Relaxed structures from a DFT study of Nb on Ga's site in GaN (P63mc)

They can include metastable forms and reference structures, such as a clean host or a free molecule. Learned potentials proposed many of the starting structures, and made any amorphous part.

A periodic cell (Ga149N150Nb, charge +2), relaxed in HSE06:
300
Lattice="15.9242 0 0 -7.9621 13.7908 0 0 0 15.534" pbc="T T T"
Ga 6.383 1.84 -0.002
Ga 9.54 1.84 -0.002
Ga 3.257 1.862 0.016
Ga 12.666 1.862 0.015
Ga -1.65 4.648 0.015
Ga 1.648 4.648 0.015
Ga 4.795 4.607 0
Ga 11.128 4.607 0
Ga -3.194 7.366 -0.002
Ga -0.001 7.368 0.002
Ga 3.193 7.366 -0.002
Ga -4.773 10.1 -0.002
Ga 4.771 10.1 -0.002
Ga 7.961 10.092 0
Ga -6.354 12.797 0.015
Ga 6.353 12.797 0.015
Ga -3.174 12.865 0.002
Ga 3.173 12.865 0.002
N -0.001 1.839 1.902
N 6.37 1.84 1.949
N 9.553 1.84 1.949
N 4.776 4.596 1.95
N 7.961 4.597 1.949
N 11.147 4.596 1.95
N -3.187 7.355 1.949
N 3.185 7.355 1.949
N 6.369 7.355 1.949
N 9.554 7.355 1.949
N -4.779 10.112 1.949
N -1.594 10.113 1.95
N 1.592 10.113 1.95
N 4.777 10.112 1.949
N 7.961 10.114 1.95
N -0.001 12.872 1.95
N 3.186 1.84 1.952
N 12.737 1.84 1.952
N -1.595 4.598 1.952
N 1.594 4.598 1.952
N -0.001 7.354 1.952
N -6.371 12.869 1.952
N -3.187 12.872 1.952
N 3.185 12.872 1.952
N 6.369 12.869 1.952
Ga 1.647 0.887 2.618
Ga 4.795 0.913 2.598
Ga 7.961 0.917 2.59
Ga 11.128 0.913 2.598
Ga 14.276 0.887 2.618
Ga -0.001 3.741 2.618
Ga 3.196 3.684 2.604
Ga 6.373 3.679 2.591
Ga 9.55 3.679 2.591
Ga 12.727 3.684 2.604
Ga 4.78 6.438 2.591
Ga 7.961 6.435 2.589
Ga 11.143 6.438 2.591
Ga -1.597 6.454 2.598
Ga 1.596 6.454 2.598
Ga -3.184 9.195 2.59
Ga -0.001 9.199 2.59
Ga 3.182 9.195 2.59
Ga 6.368 9.189 2.591
Ga 9.555 9.189 2.591
Ga -4.764 11.939 2.598
Ga -1.589 11.949 2.59
Ga 1.587 11.949 2.59
Ga 4.762 11.939 2.598
Ga 7.961 11.938 2.604
N 1.588 0.921 4.541
N 4.775 0.919 4.543
N 7.961 0.919 4.54
N 11.148 0.919 4.543
N 14.334 0.921 4.541
N -0.001 3.674 4.541
N 3.183 3.677 4.545
N 6.368 3.677 4.54
N 9.554 3.677 4.54
N 12.74 3.677 4.545
N -1.593 6.434 4.543
N 1.591 6.434 4.543
N 4.776 6.435 4.54
N 7.961 6.435 4.539
N 11.147 6.435 4.54
N -3.185 9.194 4.54
N -0.001 9.193 4.54
N 3.184 9.194 4.54
N 6.369 9.194 4.54
N 9.554 9.194 4.54
N -4.779 11.953 4.543
N -1.594 11.952 4.54
N 1.592 11.952 4.54
N 4.778 11.953 4.543
N 7.961 11.953 4.545
Ga -0.001 1.839 5.19
Ga 3.192 1.842 5.188
Ga 6.372 1.84 5.18
Ga 9.551 1.84 5.18
Ga 12.731 1.842 5.189
Ga -1.6 4.602 5.189
Ga 1.598 4.602 5.189
Ga 4.782 4.6 5.181
Ga 7.961 4.598 5.177
Ga 11.141 4.6 5.181
Ga -3.189 7.357 5.18
Ga -0.001 7.359 5.181
Ga 3.187 7.357 5.18
Ga 6.37 7.354 5.177
Ga 9.553 7.354 5.177
Ga -4.778 10.109 5.18
Ga -1.593 10.113 5.178
Ga 1.591 10.113 5.178
Ga 4.776 10.109 5.18
Ga 7.961 10.106 5.181
Ga -6.369 12.863 5.189
Ga -3.182 12.869 5.181
Ga -0.001 12.871 5.178
Ga 3.181 12.869 5.181
Ga 6.368 12.863 5.189
N -0.001 1.839 7.137
N 3.183 1.838 7.136
N 6.369 1.839 7.13
N 9.554 1.839 7.13
N 12.74 1.838 7.136
N -1.592 4.596 7.136
N 1.59 4.596 7.136
N 4.777 4.597 7.131
N 7.961 4.597 7.129
N 11.146 4.597 7.131
N -3.186 7.354 7.13
N -0.001 7.355 7.131
N 3.184 7.354 7.13
N 6.369 7.355 7.129
N 9.554 7.355 7.129
N -4.778 10.113 7.13
N -1.593 10.113 7.129
N 1.592 10.113 7.129
N 4.777 10.113 7.13
N 7.961 10.113 7.131
N -6.371 12.873 7.136
N -3.186 12.871 7.131
N -0.001 12.871 7.129
N 3.184 12.871 7.131
N 6.369 12.873 7.136
Ga 1.594 0.918 7.771
Ga 4.781 0.917 7.765
Ga 7.961 0.918 7.764
Ga 11.142 0.917 7.765
Ga 14.329 0.918 7.771
Ga -0.001 3.68 7.771
Ga 3.188 3.68 7.766
Ga 6.371 3.678 7.765
Ga 9.552 3.678 7.765
Ga 12.735 3.68 7.766
Ga -1.594 6.44 7.765
Ga 1.592 6.44 7.765
Ga 4.778 6.437 7.765
Ga 7.961 6.435 7.764
Ga 11.145 6.437 7.765
Ga -3.185 9.194 7.764
Ga -0.001 9.196 7.764
Ga 3.183 9.194 7.764
Ga 6.368 9.192 7.765
Ga 9.554 9.192 7.765
Ga -4.774 11.949 7.765
Ga 4.773 11.949 7.765
Ga 7.961 11.947 7.766
Ga -1.591 11.951 7.764
Ga 1.59 11.951 7.764
N 1.592 0.919 9.733
N 4.778 0.918 9.72
N 7.961 0.918 9.717
N 11.144 0.918 9.72
N 14.331 0.919 9.733
N -0.001 3.678 9.733
N 3.186 3.678 9.722
N 6.37 3.677 9.718
N 9.553 3.677 9.718
N 12.737 3.678 9.722
N -1.593 6.437 9.72
N 1.592 6.437 9.72
N 4.777 6.436 9.718
N 7.961 6.435 9.717
N 11.146 6.436 9.718
N -3.185 9.194 9.717
N -0.001 9.194 9.717
N 3.184 9.194 9.717
N 6.369 9.193 9.718
N 9.554 9.193 9.718
N 7.961 11.95 9.722
N -4.776 11.951 9.72
N -1.593 11.951 9.717
N 1.591 11.951 9.717
N 4.775 11.951 9.72
Ga -0.001 1.839 10.342
Ga 3.195 1.842 10.343
Ga 6.373 1.84 10.349
Ga 9.55 1.84 10.349
Ga 12.727 1.842 10.343
Ga -1.602 4.605 10.343
Ga 1.6 4.605 10.343
Ga -3.189 7.358 10.349
Ga -0.001 7.359 10.349
Ga 3.187 7.358 10.349
Ga -4.777 10.109 10.349
Ga 4.776 10.109 10.349
Ga -6.368 12.86 10.343
Ga -3.181 12.869 10.349
Ga 3.18 12.869 10.349
Ga 6.366 12.86 10.343
Ga 4.783 4.6 10.35
Ga 7.961 4.598 10.35
Ga 11.14 4.6 10.35
Ga 6.37 7.354 10.35
Ga 9.552 7.354 10.35
Ga -1.593 10.113 10.35
Ga 1.591 10.113 10.35
Ga 7.961 10.106 10.35
Ga -0.001 12.87 10.35
N -0.001 1.838 12.341
N 3.191 1.841 12.311
N 6.371 1.84 12.305
N 9.552 1.84 12.305
N 12.731 1.841 12.311
N -1.599 4.601 12.311
N 1.598 4.602 12.311
N 4.778 4.597 12.307
N 7.961 4.597 12.306
N 11.145 4.597 12.307
N -3.187 7.355 12.305
N -0.001 7.356 12.306
N 3.186 7.355 12.305
N 6.37 7.354 12.306
N 9.553 7.354 12.306
N -4.778 10.111 12.305
N -1.593 10.113 12.305
N 1.592 10.113 12.305
N 4.777 10.111 12.305
N 7.961 10.111 12.307
N -6.369 12.863 12.311
N -3.185 12.871 12.306
N -0.001 12.871 12.305
N 3.183 12.871 12.306
N 6.368 12.863 12.311
Ga 1.618 0.904 12.869
Ga 4.791 0.914 12.934
Ga 7.961 0.917 12.937
Ga 11.132 0.914 12.934
Ga 14.305 0.904 12.869
Ga -0.001 3.708 12.869
Ga 3.195 3.684 12.935
Ga 6.373 3.678 12.938
Ga 9.55 3.678 12.938
Ga 12.728 3.684 12.935
Ga 4.779 6.439 12.938
Ga 7.961 6.435 12.939
Ga 11.143 6.439 12.938
Ga -1.596 6.451 12.934
Ga 1.595 6.451 12.934
Ga -3.184 9.195 12.937
Ga -0.001 9.198 12.939
Ga 3.182 9.195 12.937
Ga 6.368 9.189 12.938
Ga 9.555 9.189 12.938
Ga -4.766 11.942 12.934
Ga -1.589 11.949 12.939
Ga 1.588 11.949 12.939
Ga 4.765 11.942 12.934
Ga 7.961 11.939 12.935
N 1.597 0.916 14.901
N 4.783 0.914 14.892
N 7.961 0.915 14.892
N 11.139 0.914 14.892
N 14.326 0.916 14.901
N -0.001 3.683 14.901
N 3.184 3.677 14.896
N 6.37 3.675 14.894
N 9.553 3.675 14.894
N 12.738 3.677 14.896
N -1.592 6.444 14.892
N 1.591 6.444 14.892
N 4.775 6.437 14.894
N 7.961 6.435 14.894
N 11.148 6.437 14.894
N -3.182 9.195 14.892
N -0.001 9.195 14.894
N 3.181 9.195 14.892
N 6.367 9.194 14.894
N 9.556 9.194 14.894
N -4.77 11.948 14.892
N 4.769 11.948 14.892
N -1.592 11.951 14.894
N 1.591 11.951 14.894
N 7.961 11.951 14.896
Nb -0.001 1.839 15.498
Ga 7.961 4.599 15.531
Ga 6.371 7.353 15.531
Ga 9.551 7.353 15.531
Ga -1.591 10.114 15.532
Ga 1.59 10.114 15.532
Ga -0.001 12.869 15.532

A periodic cell (Ga149N150Nb, charge +1, net moment 1 μB), relaxed in HSE06:
300
Lattice="15.9242 0 0 -7.9621 13.7908 0 0 0 15.534" pbc="T T T"
Ga 3.185 1.839 0.008
N -0.016 1.846 1.944
N 9.557 1.841 1.949
N 12.734 1.842 1.948
N 1.578 4.607 1.943
N 4.786 4.605 1.944
N -0.005 7.358 1.948
N 3.183 7.356 1.95
N 6.371 7.357 1.949
N -1.593 10.11 1.949
N 4.776 10.114 1.95
N 7.96 10.111 1.949
N -6.373 12.86 1.946
N 3.185 1.837 2.009
N 6.38 1.841 1.952
N -1.598 4.6 1.951
N 7.962 4.598 1.952
N 11.145 4.599 1.951
N -3.188 7.357 1.951
N 9.553 7.356 1.95
N -4.778 10.114 1.953
N 1.592 10.113 1.95
N -3.181 12.862 1.953
N 0.001 12.871 1.952
N 3.185 12.872 1.95
N 6.367 12.873 1.95
Ga 1.551 0.901 2.538
Ga 4.812 0.9 2.544
Ga 3.181 3.722 2.539
Ga 7.977 0.916 2.584
Ga 11.147 0.919 2.584
Ga 14.317 0.919 2.582
Ga -0.01 3.684 2.584
Ga 6.374 3.682 2.584
Ga 9.556 3.679 2.586
Ga 12.734 3.68 2.585
Ga -1.597 6.439 2.585
Ga 1.586 6.448 2.581
Ga 4.779 6.447 2.58
Ga 7.962 6.438 2.584
Ga 11.145 6.437 2.585
Ga -3.185 9.192 2.586
Ga 0 9.194 2.584
Ga 3.184 9.196 2.585
Ga 6.367 9.195 2.584
Ga 9.552 9.193 2.585
Ga -4.779 11.947 2.583
Ga -1.582 11.942 2.584
Ga 1.596 11.95 2.586
Ga 7.952 11.944 2.58
Ga 4.774 11.951 2.585
N 1.513 0.91 4.516
N 4.868 0.874 4.548
N 7.989 0.913 4.539
N 11.148 0.916 4.538
N 14.309 0.917 4.537
N -0.008 3.683 4.542
N 3.16 3.741 4.51
N 6.365 3.677 4.542
N 9.552 3.678 4.541
N 12.734 3.679 4.54
N -1.596 6.44 4.54
N 4.777 6.447 4.535
N 7.96 6.438 4.539
N 11.144 6.438 4.539
N 1.584 6.453 4.536
N -3.186 9.197 4.54
N 0.003 9.194 4.538
N 3.185 9.195 4.538
N 6.367 9.195 4.538
N 9.552 9.196 4.539
N -1.574 11.934 4.539
N 1.597 11.949 4.539
N 7.95 11.945 4.536
N -4.779 11.96 4.542
N 4.776 11.95 4.539
Nb 3.211 1.811 5.075
Ga 9.572 1.841 5.18
Ga 12.725 1.843 5.179
Ga -0.066 1.854 5.192
Ga 6.446 1.852 5.195
Ga -1.607 4.606 5.178
Ga 1.554 4.641 5.189
Ga 4.798 4.633 5.182
Ga 7.969 4.605 5.178
Ga 11.144 4.602 5.177
Ga -3.19 7.356 5.177
Ga -0.009 7.364 5.178
Ga 3.182 7.363 5.177
Ga 6.373 7.363 5.177
Ga 9.554 7.356 5.176
Ga -4.78 10.105 5.178
Ga -1.585 10.098 5.18
Ga 1.595 10.112 5.177
Ga 4.775 10.114 5.176
Ga 7.956 10.105 5.177
Ga -6.393 12.831 5.183
Ga -3.156 12.803 5.193
Ga 0.013 12.864 5.181
Ga 3.186 12.87 5.177
Ga 6.359 12.87 5.178
N 0 1.839 7.136
N 3.195 1.829 7.121
N 6.38 1.838 7.137
N 9.558 1.84 7.131
N 12.74 1.84 7.131
N -1.593 4.597 7.13
N 1.593 4.594 7.134
N 4.778 4.596 7.126
N 7.961 4.597 7.129
N 11.146 4.598 7.129
N -3.186 7.355 7.129
N -0.001 7.353 7.13
N 3.184 7.353 7.129
N 6.369 7.355 7.129
N 9.553 7.356 7.128
N -4.778 10.114 7.129
N -1.591 10.109 7.131
N 1.593 10.112 7.129
N 4.777 10.113 7.129
N 7.961 10.113 7.129
N -6.37 12.868 7.126
N -3.179 12.862 7.135
N 0.002 12.87 7.132
N 3.186 12.872 7.129
N 6.37 12.872 7.129
Ga 1.579 0.904 7.779
Ga 4.808 0.9 7.787
Ga 7.977 0.915 7.777
Ga 11.149 0.918 7.77
Ga 14.325 0.917 7.774
Ga -0.005 3.681 7.776
Ga 3.191 3.692 7.777
Ga 6.375 3.681 7.775
Ga 9.556 3.679 7.768
Ga 12.737 3.679 7.768
Ga -1.595 6.437 7.768
Ga 1.591 6.441 7.772
Ga 4.777 6.442 7.77
Ga 7.963 6.437 7.767
Ga 11.146 6.436 7.767
Ga -3.185 9.191 7.768
Ga 0.003 9.191 7.769
Ga 3.185 9.195 7.766
Ga 6.368 9.194 7.767
Ga 9.553 9.192 7.767
Ga -4.778 11.945 7.774
Ga -1.581 11.941 7.776
Ga 1.597 11.949 7.768
Ga 7.955 11.947 7.771
Ga 4.776 11.95 7.767
N 1.593 0.92 9.722
N 4.778 0.919 9.724
N 7.963 0.918 9.725
N 11.147 0.919 9.72
N 14.332 0.919 9.722
N 0 3.677 9.724
N 3.185 3.676 9.721
N 6.368 3.677 9.723
N 9.554 3.678 9.719
N 12.739 3.678 9.719
N -1.593 6.436 9.719
N 1.592 6.434 9.721
N 4.777 6.434 9.719
N 7.962 6.436 9.718
N 11.146 6.436 9.718
N -3.185 9.195 9.719
N 0 9.193 9.72
N 3.185 9.193 9.718
N 6.369 9.194 9.718
N 9.554 9.194 9.718
N -4.778 11.954 9.722
N -1.591 11.951 9.724
N 1.593 11.951 9.719
N 4.778 11.952 9.718
N 7.963 11.953 9.72
Ga -0.003 1.839 10.361
Ga 3.185 1.839 10.362
Ga 6.374 1.84 10.363
Ga 9.557 1.84 10.358
Ga 12.738 1.84 10.357
Ga -1.596 4.599 10.356
Ga 1.591 4.598 10.361
Ga 4.778 4.598 10.362
Ga 7.964 4.599 10.357
Ga 11.146 4.598 10.355
Ga -3.186 7.355 10.355
Ga -0.002 7.355 10.356
Ga 3.185 7.356 10.356
Ga 6.37 7.356 10.355
Ga 9.554 7.355 10.355
Ga -4.778 10.111 10.356
Ga -1.592 10.11 10.358
Ga 1.593 10.112 10.356
Ga 4.777 10.113 10.355
Ga 7.962 10.112 10.355
Ga -6.371 12.869 10.362
Ga -3.183 12.867 10.363
Ga 0.003 12.869 10.36
Ga 3.185 12.871 10.356
Ga 6.368 12.87 10.357
N 0.001 1.838 12.313
N 3.185 1.838 12.314
N 6.368 1.838 12.314
N 9.554 1.84 12.309
N 12.739 1.84 12.308
N -1.594 4.598 12.307
N 1.594 4.596 12.313
N 4.775 4.596 12.313
N 7.962 4.597 12.308
N 11.146 4.598 12.307
N -3.186 7.356 12.307
N -0.001 7.355 12.308
N 3.185 7.356 12.307
N 6.369 7.355 12.307
N 9.554 7.356 12.307
N -4.778 10.113 12.308
N -1.593 10.113 12.309
N 1.592 10.113 12.308
N 4.777 10.113 12.307
N 7.962 10.113 12.307
N -6.37 12.873 12.314
N -3.185 12.873 12.314
N 0.001 12.871 12.31
N 3.185 12.871 12.308
N 6.369 12.871 12.308
Ga 7.965 0.918 12.944
Ga 11.147 0.919 12.943
Ga 14.328 0.918 12.941
Ga -0.004 3.68 12.941
Ga 3.184 3.677 12.95
Ga 6.372 3.679 12.943
Ga 9.555 3.679 12.943
Ga 12.737 3.679 12.943
Ga -1.594 6.437 12.943
Ga 1.592 6.439 12.941
Ga 4.777 6.439 12.942
Ga 7.962 6.437 12.942
Ga 11.146 6.436 12.943
Ga -3.185 9.193 12.943
Ga 0 9.194 12.942
Ga 3.185 9.195 12.942
Ga 6.369 9.194 12.941
Ga 9.554 9.193 12.943
Ga -4.777 11.949 12.944
Ga -1.59 11.95 12.944
Ga 1.594 11.951 12.944
Ga 4.776 11.951 12.943
Ga 7.959 11.95 12.942
Ga 1.592 0.92 12.95
Ga 4.777 0.919 12.951
N 1.593 0.922 14.912
N 4.775 0.921 14.913
N 7.964 0.919 14.898
N 11.146 0.919 14.895
N 14.328 0.919 14.894
N -0.005 3.68 14.894
N 3.183 3.675 14.912
N 6.372 3.678 14.897
N 9.554 3.678 14.897
N 12.737 3.679 14.896
N -1.594 6.437 14.896
N 1.591 6.439 14.894
N 4.776 6.438 14.895
N 7.961 6.436 14.896
N 11.146 6.437 14.896
N -3.186 9.194 14.897
N 0 9.195 14.895
N 3.184 9.195 14.895
N 6.368 9.194 14.895
N 9.554 9.194 14.896
N -4.777 11.95 14.898
N -1.591 11.951 14.898
N 1.593 11.952 14.897
N 4.776 11.952 14.896
N 7.959 11.951 14.895
Ga -0.012 1.844 15.521
Ga 6.378 1.842 15.525
Ga 9.557 1.84 15.529
Ga 12.735 1.841 15.528
Ga -1.598 4.6 15.53
Ga 1.582 4.604 15.521
Ga 4.784 4.603 15.522
Ga 7.965 4.6 15.531
Ga 11.146 4.599 15.531
Ga -3.187 7.355 15.53
Ga -0.003 7.357 15.528
Ga 3.183 7.358 15.528
Ga 6.371 7.357 15.528
Ga 9.554 7.355 15.53
Ga -4.778 10.109 15.531
Ga -1.592 10.11 15.529
Ga 1.592 10.113 15.53
Ga 4.776 10.114 15.53
Ga 7.96 10.111 15.528
Ga -6.372 12.863 15.522
Ga -3.183 12.863 15.526
Ga 0.003 12.87 15.531
Ga 3.185 12.871 15.53
Ga 6.366 12.871 15.529

A periodic cell (Ga149N150Nb, net moment 2 μB), relaxed in HSE06:
300
Lattice="15.9242 0 0 -7.9621 13.7908 0 0 0 15.534" pbc="T T T"
Ga 3.237 1.832 0.007
Ga 6.383 1.84 0.002
Ga 9.54 1.84 0.002
Ga 12.687 1.832 0.007
Ga -1.614 4.645 0.007
Ga 1.613 4.645 0.007
Ga 4.78 4.599 -0.001
Ga 7.962 4.599 -0.001
Ga 11.143 4.599 -0.001
Ga -3.194 7.366 0.002
Ga 3.193 7.366 0.002
Ga 6.371 7.354 -0.001
Ga 9.552 7.354 -0.001
Ga -4.772 10.1 0.002
Ga 4.771 10.1 0.002
Ga 7.962 10.109 -0.001
Ga -6.339 12.829 0.007
Ga 6.338 12.829 0.007
N 0 1.838 1.986
N 3.191 1.839 1.956
N 6.372 1.839 1.955
N 9.552 1.839 1.955
N 12.732 1.839 1.956
N -1.596 4.603 1.956
N 1.595 4.603 1.956
N 4.777 4.597 1.953
N 7.962 4.597 1.952
N 11.146 4.597 1.953
N -3.187 7.357 1.955
N 0 7.356 1.952
N 3.186 7.357 1.955
N 6.37 7.355 1.952
N 9.553 7.355 1.952
N -4.777 10.111 1.955
N -1.593 10.113 1.952
N 1.592 10.113 1.952
N 4.776 10.111 1.955
N 7.962 10.112 1.953
N -6.367 12.865 1.956
N -3.185 12.871 1.952
N 0 12.872 1.952
N 3.184 12.871 1.952
N 6.366 12.865 1.956
Ga 1.589 0.921 2.589
Ga 4.78 0.918 2.593
Ga 7.962 0.919 2.591
Ga 11.143 0.918 2.593
Ga 14.334 0.921 2.589
Ga 0 3.674 2.589
Ga 3.184 3.677 2.591
Ga 6.37 3.678 2.589
Ga 9.554 3.678 2.589
Ga 12.739 3.677 2.591
Ga -1.593 6.439 2.593
Ga 1.592 6.439 2.593
Ga 4.778 6.436 2.589
Ga 7.962 6.435 2.588
Ga 11.146 6.436 2.589
Ga -3.185 9.194 2.591
Ga 0 9.195 2.587
Ga 3.184 9.194 2.591
Ga 6.369 9.193 2.589
Ga 9.554 9.193 2.589
Ga -4.775 11.949 2.593
Ga 4.774 11.949 2.593
Ga -1.592 11.951 2.587
Ga 1.591 11.951 2.587
Ga 7.962 11.952 2.591
N 1.596 0.917 4.548
N 4.778 0.919 4.545
N 7.962 0.919 4.543
N 11.145 0.919 4.545
N 14.327 0.917 4.548
N 0 3.682 4.548
N 3.184 3.677 4.545
N 6.37 3.678 4.541
N 9.554 3.678 4.541
N 12.739 3.677 4.545
N -1.593 6.437 4.545
N 1.592 6.437 4.545
N 4.777 6.436 4.541
N 7.962 6.436 4.541
N 11.146 6.436 4.541
N -3.185 9.194 4.543
N 0 9.194 4.54
N 3.184 9.194 4.543
N 6.369 9.193 4.541
N 9.554 9.193 4.541
N -4.776 11.951 4.545
N -1.592 11.951 4.54
N 1.591 11.951 4.54
N 4.776 11.951 4.545
N 7.962 11.952 4.545
Ga 0 1.839 5.172
Ga 3.184 1.837 5.18
Ga 6.37 1.839 5.177
Ga 9.553 1.839 5.177
Ga 12.739 1.837 5.18
Ga -1.592 4.597 5.18
Ga 1.591 4.597 5.18
Ga 4.777 4.597 5.176
Ga 7.962 4.597 5.177
Ga 11.146 4.597 5.176
Ga -3.186 7.355 5.177
Ga 0 7.356 5.177
Ga 3.185 7.355 5.177
Ga 6.37 7.355 5.177
Ga 9.554 7.355 5.177
Ga -4.778 10.112 5.177
Ga -1.592 10.113 5.177
Ga 1.591 10.113 5.177
Ga 4.777 10.112 5.177
Ga 7.962 10.113 5.176
Ga -6.369 12.872 5.18
Ga -3.184 12.87 5.177
Ga 0 12.871 5.177
Ga 3.183 12.87 5.177
Ga 6.368 12.872 5.18
N 0 1.839 7.132
N 3.184 1.838 7.135
N 6.37 1.839 7.13
N 9.553 1.839 7.13
N 12.739 1.838 7.135
N -1.592 4.597 7.135
N 1.591 4.597 7.135
N 4.778 4.598 7.128
N 7.962 4.597 7.13
N 11.145 4.598 7.128
N -3.186 7.355 7.13
N 0 7.357 7.129
N 3.185 7.355 7.13
N 6.37 7.355 7.13
N 9.554 7.355 7.13
N -4.778 10.112 7.13
N -1.593 10.113 7.13
N 1.592 10.113 7.129
N 4.777 10.112 7.13
N 7.962 10.111 7.128
N -6.37 12.872 7.135
N -3.184 12.87 7.129
N 0 12.871 7.13
N 3.183 12.87 7.129
N 6.369 12.872 7.135
Ga 1.589 0.921 7.771
Ga 4.779 0.918 7.763
Ga 7.962 0.919 7.764
Ga 11.145 0.918 7.763
Ga 14.334 0.921 7.771
Ga 0 3.674 7.771
Ga 3.187 3.679 7.762
Ga 6.37 3.678 7.765
Ga 9.554 3.678 7.765
Ga 12.737 3.679 7.762
Ga -1.593 6.438 7.763
Ga 1.592 6.437 7.763
Ga 4.778 6.436 7.765
Ga 7.962 6.436 7.765
Ga 11.146 6.436 7.765
Ga -3.185 9.194 7.764
Ga 0 9.194 7.765
Ga 3.184 9.194 7.764
Ga 6.37 9.193 7.765
Ga 9.554 9.193 7.765
Ga 7.962 11.949 7.762
Ga -4.776 11.951 7.763
Ga -1.592 11.951 7.765
Ga 1.591 11.951 7.765
Ga 4.775 11.951 7.763
N 1.588 0.921 9.733
N 4.78 0.917 9.715
N 7.962 0.918 9.716
N 11.143 0.917 9.715
N 14.335 0.921 9.733
N 0 3.673 9.733
N 3.188 3.68 9.713
N 6.37 3.678 9.718
N 9.553 3.678 9.718
N 12.735 3.68 9.713
N -1.593 6.44 9.715
N 1.592 6.439 9.715
N 4.778 6.436 9.718
N 7.962 6.436 9.718
N 11.146 6.436 9.718
N -3.185 9.194 9.716
N 0 9.194 9.718
N 3.184 9.194 9.716
N 6.369 9.193 9.718
N 9.554 9.193 9.718
N -4.774 11.95 9.715
N 4.773 11.95 9.715
N 7.962 11.947 9.713
N -1.592 11.951 9.718
N 1.591 11.951 9.718
Ga 3.192 1.842 10.345
Ga 12.731 1.842 10.345
Ga -1.6 4.602 10.345
Ga 1.599 4.602 10.345
Ga -6.369 12.862 10.345
Ga 6.368 12.862 10.345
Ga 0 1.839 10.385
Ga 6.371 1.839 10.352
Ga 9.552 1.839 10.352
Ga 4.779 4.598 10.355
Ga 7.962 4.597 10.354
Ga 11.144 4.598 10.355
Ga -3.187 7.356 10.352
Ga 0 7.356 10.353
Ga 3.186 7.356 10.352
Ga 6.37 7.355 10.354
Ga 9.554 7.355 10.354
Ga -4.777 10.111 10.352
Ga -1.593 10.113 10.353
Ga 1.592 10.113 10.353
Ga 4.776 10.111 10.352
Ga 7.962 10.111 10.355
Ga -3.184 12.871 10.353
Ga 0 12.871 10.353
Ga 3.183 12.871 10.353
N 3.203 1.846 12.293
N 6.374 1.841 12.304
N 9.549 1.841 12.303
N 12.72 1.846 12.293
N -1.608 4.61 12.293
N 1.607 4.61 12.293
N 4.779 4.598 12.308
N 7.962 4.598 12.307
N 11.144 4.598 12.308
N -3.19 7.358 12.303
N 0 7.356 12.307
N 3.189 7.358 12.303
N 6.37 7.354 12.307
N 9.553 7.354 12.307
N -4.777 10.108 12.304
N -1.593 10.113 12.306
N 1.592 10.113 12.306
N 4.776 10.108 12.303
N 7.962 10.11 12.308
N -6.367 12.851 12.293
N -3.184 12.871 12.307
N 0 12.871 12.306
N 3.183 12.871 12.307
N 6.366 12.851 12.293
N 0 1.839 12.383
Ga 1.64 0.892 12.919
Ga 4.788 0.919 12.941
Ga 7.962 0.919 12.942
Ga 11.135 0.919 12.941
Ga 14.283 0.891 12.919
Ga 0 3.733 12.918
Ga 3.186 3.678 12.943
Ga 6.371 3.678 12.943
Ga 9.553 3.678 12.943
Ga 12.737 3.679 12.943
Ga -1.599 6.445 12.941
Ga 1.598 6.445 12.941
Ga 4.778 6.437 12.943
Ga 7.962 6.436 12.943
Ga 11.145 6.437 12.943
Ga -3.185 9.194 12.942
Ga -0.001 9.195 12.943
Ga 3.184 9.194 12.942
Ga 6.369 9.192 12.943
Ga 9.554 9.192 12.943
Ga -4.772 11.942 12.941
Ga 4.771 11.942 12.941
Ga 7.962 11.95 12.943
Ga -1.592 11.951 12.943
Ga 1.591 11.951 12.943
N 1.732 0.838 14.856
N 14.191 0.838 14.856
N 4.812 0.915 14.893
N 7.962 0.917 14.895
N 11.111 0.915 14.893
N 3.183 3.677 14.899
N 6.371 3.678 14.897
N 9.552 3.678 14.897
N 12.74 3.677 14.899
N -0.001 3.84 14.855
N 4.779 6.437 14.897
N 7.962 6.436 14.896
N 11.145 6.437 14.897
N -1.606 6.468 14.893
N 1.605 6.468 14.893
N -3.183 9.195 14.895
N 0 9.199 14.896
N 3.182 9.195 14.895
N 6.369 9.191 14.897
N 9.554 9.191 14.897
N -4.756 11.924 14.893
N -1.589 11.949 14.896
N 1.588 11.949 14.896
N 4.755 11.924 14.893
N 7.962 11.953 14.899
Nb -0.001 1.839 15.359
Ga 0 7.363 15.531
Ga -1.592 10.113 15.532
Ga 1.591 10.113 15.532
Ga -3.178 12.867 15.531
Ga -0.001 12.87 15.532
Ga 3.177 12.867 15.531
